Simulation summary

formula; system; functional; remark; C_Q(¹¹⁵In) [MHz]
amorphous InGaZnO4; "In atom (bonded to 6 O; 2.31 Å from the defect) at an O vacancy (charge +2; the missing O was bonded to 1 In and 2 Ga; nearest metals Ga at 1.9 Å, Ga at 2.2 Å, In at 2.3 Å, Zn at 2.8 Å and Zn at 2.9 Å)"; HSE06 on r²SCAN geometries; "such values missed their lab check, which had only other elements; a learned potential made the glass"; -198